We ran HSE06+D3(BJ) on Sn3STe2Se3 in P1 and found that its formation energy referenced to the R3 phases of Sn3SSe5 and Sn3STe5 is 5.884 meV atom⁻¹.